DFT results

Sc-Ta co-doped m-ZrO2 (P21/c), 3.12 cat% Sc and 3.12 cat% Ta (stress-free, one quasi-random Zr30ScTaO64 cell) was studied in r2SCAN, where its mean static k value at fixed strain equals 20.2, its ε_min^S (static, smallest principal value) equals 16.6, its second-largest principal static permittivity at constant strain equals 21.2 and its largest eigenvalue of the static dielectric tensor at fixed strain equals 22.9.

CaZrO3 in its perovskite form ((001) film at +2% biaxial strain, space group P21/m, pseudocubic axes a ≤ b, single domain at 0 K and fixed strain) was studied in PBEsol (remark: not checked against measurements), where its Tr(ε_static)/3 equals 73.3, its static εr perpendicular to the film surface equals 28.9, its static dielectric tensor component εaa equals 50.3, its εb(0) equals 141 and its static dielectric tensor component εcc equals 28.8.

Within LDA, polar orthorhombic ZrO2 containing Si on 6.25% of cation sites and uncompensated V_O on 3.12% of O sites (stress-free, one quasi-random Zr30Si2O62 cell) (remark: not checked against measurements) is found to have a mean static k value at fixed strain of 25.1, a direction-averaged optical permittivity of 5.90, a κ along the long axis a (static, fixed strain) of 20.4, a constant-strain static dielectric constant, b-axis component of 26.6 and a clamped static relative permittivity along the polar axis c of 28.5.

Hf0.5Zr0.5O2:Ba (6.25 cat%) in the monoclinic P21/c phase with compensating V_O on 3.12% of sites (stress-free, one quasi-random Hf15Zr15Ba2O62 cell) was studied in LDA, where its mean static k value at fixed strain equals 18.8, its ε_min^S (static, smallest principal value) equals 15.6, its second-largest principal static permittivity at constant strain equals 20.2 and its largest eigenvalue of the static dielectric tensor at fixed strain equals 20.6.

(Mg, Ta) co-doped SrTiO3 perovskite (1 Mg and 2 Ta on Ti sites per 4 f.u.) (lowest arrangement found, stress-free, space group P1, pseudocubic axes a ≤ b ≤ c, single domain at 0 K and fixed strain) was studied in PBEsol (remark: the same calculation in r2SCAN+rVV10 missed its lab check; a very soft mode makes the permittivity uncertain along one axis; functionals disagree over twofold along one direction; omits the quantum motion that keeps real SrTiO3 non-polar), where its Tr(ε_static)/3 equals 820, its static dielectric tensor component εaa equals 230, its εb(0) equals 1560 and its static dielectric tensor component εcc equals 660.

Within r2SCAN, tetragonal (P42/nmc) Hf0.5Zr0.5O2 with Gd on 6.25% of the cation sites and compensating vacancies on 1.56% of the O sites (stress-free, one quasi-random Hf15Zr15Gd2O63 cell) (remark: the same calculation in r2SCAN+rVV10 missed its lab check; the tetragonal cell is distorted, and is tetragonal only on average; the cell is held, and may deform if free) is found to have a mean static k value at fixed strain of 38.4, an ε_min^S (static, smallest principal value) of 21.7, a second-largest principal static permittivity at constant strain of 43.0 and a largest eigenvalue of the static dielectric tensor at fixed strain of 50.6.

(La, Na) co-doped SrTiO3 perovskite (1 La and 1 Na on Sr sites per 4 f.u.) (lowest arrangement found, stress-free, space group P1, pseudocubic axes a ≤ b ≤ c, single domain at 0 K and fixed strain) was studied in PBEsol (remark: the same calculation in r2SCAN+rVV10 missed its lab check; a very soft mode makes the permittivity uncertain along one axis; functionals disagree over twofold along one direction; functionals disagree on how polar it is; the soft mode is very sensitive to the pseudopotentials; the cell is polar, so this may be a frozen ferroelectric's response; omits the quantum motion that keeps real SrTiO3 non-polar), where its Tr(ε_static)/3 equals 510, its static dielectric tensor component εaa equals 235, its εb(0) equals 1040 and its static dielectric tensor component εcc equals 251.

Within PBEsol, monoclinic (P21/c) ZrO2 with Ce on 6.25% of cation sites, the dopants filling adjacent cation planes in turn, normal to the polar phase's b axis (stress-free, Zr30Ce2O64 cell) is found to have a mean static k value at fixed strain of 21.5, an ε_min^S (static, smallest principal value) of 17.8, a second-largest principal static permittivity at constant strain of 22.4 and a largest eigenvalue of the static dielectric tensor at fixed strain of 24.4.

Within r2SCAN, In- and Nb-codoped o-HfO2 (Pca2₁), In at 3.12% and Nb at 3.12% of the cation sublattice (stress-free, one quasi-random Hf30InNbO64 cell) is found to have a mean static k value at fixed strain of 22.2, a κ along the long axis a (static, fixed strain) of 19.6, a constant-strain static dielectric constant, b-axis component of 24.2 and a clamped static relative permittivity along the polar axis c of 22.6.

Within LDA, rutile TiO2 codoped with 1 Ta_Ti and 1 N_O per 8 f.u. (lowest arrangement found, stress-free, space group Cm, the ideal rutile cell's axes a ≤ b, single domain at 0 K and fixed strain) (remark: the same calculation in r2SCAN+rVV10 missed its lab check; undoped rutile TiO2 comes out much too soft) is found to have a Tr(ε_static)/3 of 135, a static dielectric tensor component εaa of 123, an εb(0) of 123 and a static dielectric tensor component εcc of 160.

Within r2SCAN, polar orthorhombic (Pca21) Hf0.5Zr0.5O2 with Sc on 6.25% of the cation sites, compensating vacancies on 1.56% of the O sites and uncompensated vacancies on 3.12% of the O sites (stress-free, one quasi-random Hf15Zr15Sc2O61 cell) (remark: not checked against measurements) is found to have a mean static k value at fixed strain of 23.7, a direction-averaged optical permittivity of 5.22, a κ along the long axis a (static, fixed strain) of 20.5, a constant-strain static dielectric constant, b-axis component of 24.9 and a clamped static relative permittivity along the polar axis c of 25.8.

Within LDA, terbium-doped tetragonal HfO2 (space group P42/nmc) with Tb on 12.5% of its cation sites and compensating vacancies on 3.12% of its O sites (stress-free, one quasi-random Hf28Tb4O62 cell) (remark: the same calculation in r2SCAN+rVV10 missed its lab check; the tetragonal cell is distorted, and is tetragonal only on average; the cell is held, and may deform if free) is found to have a mean static k value at fixed strain of 32.3, an ε_min^S (static, smallest principal value) of 29.3, a second-largest principal static permittivity at constant strain of 31.0 and a largest eigenvalue of the static dielectric tensor at fixed strain of 36.5.

Hf0.5Zr0.5O2:Ca (6.25 cat%) in the monoclinic P21/c phase with compensating V_O on 3.12% of sites (clamped to the polar phase's (001) plane at -2% biaxial strain, in its own lowest orientation, one quasi-random Hf15Zr15Ca2O62 cell) was studied in r2SCAN+rVV10 (remark: not checked against measurements), where its mean static k value at fixed strain equals 17.3, its clamped out-of-plane static dielectric constant with the long axis normal to the film and the 2-fold axis in-plane equals 15.2, its direction-averaged optical permittivity equals 4.64, its ε_min^S (static, smallest principal value) equals 14.8, its second-largest principal static permittivity at constant strain equals 18.0 and its largest eigenvalue of the static dielectric tensor at fixed strain equals 18.9.

P21/c-phase HfO2 with 3.12% of cation sites Y, 3.12% of cation sites Sc and 1.56% of O sites vacant to compensate charge (stress-free, one quasi-random Hf30YScO63 cell) was studied in r2SCAN+rVV10, where its mean static k value at fixed strain equals 17.1, its ε_min^S (static, smallest principal value) equals 14.3, its second-largest principal static permittivity at constant strain equals 17.8 and its largest eigenvalue of the static dielectric tensor at fixed strain equals 19.1.

Within LDA, manganese-doped tetragonal ZrO2 (space group P42/nmc) with Mn on 3.12% of its cation sites and compensating vacancies on 1.56% of its O sites (stress-free, one quasi-random Zr31MnO63 cell) (remark: the same calculation in r2SCAN+rVV10 missed its lab check) is found to have a mean static k value at fixed strain of 39.6, an ε_min^S (static, smallest principal value) of 21.3, a second-largest principal static permittivity at constant strain of 48.8 and a largest eigenvalue of the static dielectric tensor at fixed strain of 48.9.

Within r2SCAN+rVV10, tetragonal (P42/nmc) ZrO2 with Gd on 18.8% of the cation sites and compensating vacancies on 4.69% of the O sites (stress-free, one quasi-random Zr26Gd6O61 cell) (remark: this method missed its lab check; the tetragonal cell is distorted, and is tetragonal only on average; nearer to cubic than to tetragonal) is found to have a mean static k value at fixed strain of 35.3, an ε_min^S (static, smallest principal value) of 31.3, a second-largest principal static permittivity at constant strain of 36.6 and a largest eigenvalue of the static dielectric tensor at fixed strain of 38.2.

tetragonal (P42/nmc) HfO2 with Si on 12.5% of the cation sites, with the dopants clustered on neighbouring sites (stress-free, Hf28Si4O64 cell) was studied in r2SCAN+rVV10 (remark: this method missed its lab check; the tetragonal cell is distorted, and is tetragonal only on average), where its mean static k value at fixed strain equals 27.2, its ε_min^S (static, smallest principal value) equals 18.6, its second-largest principal static permittivity at constant strain equals 29.0 and its largest eigenvalue of the static dielectric tensor at fixed strain equals 34.1.

Within r2SCAN+rVV10 with PBEsol's Born charges and ε∞, Hf-doped SrTiO3 perovskite (1 Hf replacing Ti per 4 f.u.) ((001) film at -1% biaxial strain, space group P4, pseudocubic axes a ≤ b, single domain at 0 K and fixed strain) (remark: this method missed its lab check; functionals give different space groups; for one orientation of the dopants; the cell is polar, so this may be a frozen ferroelectric's response; omits the quantum motion that keeps real SrTiO3 non-polar) is found to have a Tr(ε_static)/3 of 255, a static εr perpendicular to the film surface of 42.5, a static dielectric tensor component εaa of 361, an εb(0) of 361 and a static dielectric tensor component εcc of 42.5.

Within r2SCAN, ZrO2:Lu (6.25 cat%) in the monoclinic P21/c phase with compensating V_O on 1.56% of sites (clamped to the polar phase's (111) plane at +2% biaxial strain, in its own lowest orientation, one quasi-random Zr30Lu2O63 cell) (remark: not checked against measurements) is found to have a mean static k value at fixed strain of 21.2, a static permittivity normal to the film at fixed strain, with its long axis at about 55° to the film's normal, its twofold axis at about 55° to the film's normal and the normal within its obtuse angle of 21.5, a direction-averaged optical permittivity of 4.92, an ε_min^S (static, smallest principal value) of 17.9, a second-largest principal static permittivity at constant strain of 22.1 and a largest eigenvalue of the static dielectric tensor at fixed strain of 23.4.

Within r2SCAN, monoclinic (P21/c) HfO2 with Al on 6.25% of the cation sites and compensating vacancies on 1.56% of the O sites (clamped to the polar phase's (001) plane at +2% biaxial strain, in its own lowest orientation, one quasi-random Hf30Al2O63 cell) (remark: not checked against measurements) is found to have a mean static k value at fixed strain of 17.4, a static permittivity normal to the film at fixed strain, with its long axis in the film's plane and its twofold axis in the film's plane of 19.6, a direction-averaged optical permittivity of 4.43, an ε_min^S (static, smallest principal value) of 14.8, a second-largest principal static permittivity at constant strain of 17.6 and a largest eigenvalue of the static dielectric tensor at fixed strain of 19.9.

Within r2SCAN+rVV10 with PBEsol's Born charges and ε∞, Sr-site co-doped Ruddlesden-Popper Sr3Ti2O7 (1 La + 1 Na per 2-formula-unit cell) (lowest arrangement found, stress-free, space group P1, the ideal Ruddlesden-Popper cell's axes a ≤ b, single domain at 0 K and fixed strain) (remark: this method missed its lab check; the cell is polar, so this may be a frozen ferroelectric's response) is found to have a Tr(ε_static)/3 of 83.8, a static dielectric tensor component εaa of 109, an εb(0) of 121 and a static dielectric tensor component εcc of 21.5.

rutile-phase TiO2 with 1 substitutional Hf on the Ti sublattice per 8-formula-unit supercell ((110) film clamped to the lattice of MoO2, space group Cm, the ideal rutile cell's axes a ≤ b, single domain at 0 K and fixed strain) was studied in r2SCAN+rVV10 with PBEsol's Born charges and ε∞ (remark: this method missed its lab check; for one orientation of the dopants; the cell is polar, so this may be a frozen ferroelectric's response; undoped rutile TiO2 comes out much too soft), where its Tr(ε_static)/3 equals 58.8, its static εr perpendicular to the film surface equals 72.8, its static dielectric tensor component εaa equals 52.2, its εb(0) equals 52.2 and its static dielectric tensor component εcc equals 72.1.

P42/nmc-phase Hf0.5Zr0.5O2 whose cation sites are 6.25% Gd and whose anion sites are 3.12% F (stress-free, one quasi-random Hf15Zr15Gd2O62F2 cell) was studied in r2SCAN+rVV10 (remark: this method missed its lab check), where its mean static k value at fixed strain equals 47.6, its ε_min^S (static, smallest principal value) equals 19.5, its second-largest principal static permittivity at constant strain equals 59.8 and its largest eigenvalue of the static dielectric tensor at fixed strain equals 63.6.

monoclinic (P21/c) Hf0.5Zr0.5O2 with La on 12.5% of the cation sites, Ce on 6.25% of the cation sites and compensating vacancies on 3.12% of the O sites (stress-free, one quasi-random Hf13Zr13La4Ce2O62 cell) was studied in PBEsol, where its mean static k value at fixed strain equals 21.6, its ε_min^S (static, smallest principal value) equals 18.9, its second-largest principal static permittivity at constant strain equals 22.0 and its largest eigenvalue of the static dielectric tensor at fixed strain equals 23.9.

cation–anion codoped Pca2₁ ZrO2 (Nb on 6.25% of cation sites, N on 3.12% of anion sites) (stress-free, one quasi-random Zr30Nb2O62N2 cell) was studied in LDA, where its mean static k value at fixed strain equals 25.7, its κ along the long axis a (static, fixed strain) equals 21.8, its constant-strain static dielectric constant, b-axis component equals 28.0 and its clamped static relative permittivity along the polar axis c equals 27.4.

Within r2SCAN+rVV10, polar orthorhombic (Pca21) ZrO2 ((001) film at 0% biaxial strain) (remark: not checked against measurements) is found to have a mean static k value at fixed strain of 25.0, a film k value (static, out-of-plane, fixed strain) of 26.7, a direction-averaged optical permittivity of 5.06, a κ along the long axis a (static, fixed strain) of 21.4, a constant-strain static dielectric constant, b-axis component of 27.0 and a clamped static relative permittivity along the polar axis c of 26.7.

lanthanum-doped tetragonal HfO2 (space group P42/nmc) with La on 6.25% of its cation sites and compensating vacancies on 1.56% of its O sites (clamped to the polar phase's (001) plane at -2% biaxial strain, in its own lowest orientation, one quasi-random Hf30La2O63 cell) was studied in r2SCAN+rVV10 (remark: this method missed its lab check; the tetragonal cell is distorted, and is tetragonal only on average), where its mean static k value at fixed strain equals 30.3, its total (electronic + ionic) out-of-plane dielectric constant at fixed strain, with the fourfold axis normal to the film equals 22.6, its ε_min^S (static, smallest principal value) equals 22.5, its second-largest principal static permittivity at constant strain equals 30.1 and its largest eigenvalue of the static dielectric tensor at fixed strain equals 38.2.

Within PBEsol, ytterbium-doped tetragonal HfO2 (space group P42/nmc) with Yb on 6.25% of its cation sites and compensating vacancies on 1.56% of its O sites (stress-free, one quasi-random Hf30Yb2O63 cell) (remark: the same calculation in r2SCAN+rVV10 missed its lab check; functionals disagree widely) is found to have a mean static k value at fixed strain of 59.3, an ε_min^S (static, smallest principal value) of 20.9, a second-largest principal static permittivity at constant strain of 75.8 and a largest eigenvalue of the static dielectric tensor at fixed strain of 81.1.

polar orthorhombic (Pca21) HfO2 with Gd on 6.25% of the cation sites and compensating vacancies on 1.56% of the O sites ((001) film at 0% biaxial strain, one quasi-random Hf30Gd2O63 cell) was studied in LDA (remark: not checked against measurements), where its mean static k value at fixed strain equals 21.4, its film k value (static, out-of-plane, fixed strain) equals 22.0, its direction-averaged optical permittivity equals 5.11, its κ along the long axis a (static, fixed strain) equals 19.0, its constant-strain static dielectric constant, b-axis component equals 23.1 and its clamped static relative permittivity along the polar axis c equals 22.0.

Hf0.5Zr0.5O2:Si (Pca2₁, Si on 6.25% of cation sites) ((001) film at -2% biaxial strain, one quasi-random Hf15Zr15Si2O64 cell) was studied in r2SCAN+rVV10 (remark: not checked against measurements), where its mean static k value at fixed strain equals 23.7, its film k value (static, out-of-plane, fixed strain) equals 28.7, its direction-averaged optical permittivity equals 4.80, its κ along the long axis a (static, fixed strain) equals 18.0, its constant-strain static dielectric constant, b-axis component equals 24.5 and its clamped static relative permittivity along the polar axis c equals 28.7.

Within LDA, Hf0.5Zr0.5O2 with the tetragonal P42/nmc structure (clamped to the polar phase's (011) plane at 0% biaxial strain, in its own lowest orientation, one quasi-random Hf16Zr16O64 cell) (remark: the same calculation in r2SCAN+rVV10 missed its lab check; functionals disagree widely) is found to have a mean static k value at fixed strain of 54.7, a clamped static out-of-plane κ for a fourfold axis lying in the film plane of 74.4, an ε_min^S (static, smallest principal value) of 18.6, a second-largest principal static permittivity at constant strain of 71.1 and a largest eigenvalue of the static dielectric tensor at fixed strain of 74.4.

Within PBEsol, polar orthorhombic (Pca21) ZrO2 with Ba on 3.12% of the cation sites and compensating vacancies on 1.56% of the O sites ((111) film at -2% biaxial strain, one quasi-random Zr31BaO63 cell) (remark: not checked against measurements) is found to have a mean static k value at fixed strain of 25.5, a film k value (static, out-of-plane, fixed strain) of 27.0, a direction-averaged optical permittivity of 5.50, a κ along the long axis a (static, fixed strain) of 21.9, a constant-strain static dielectric constant, b-axis component of 26.2 and a clamped static relative permittivity along the polar axis c of 28.5.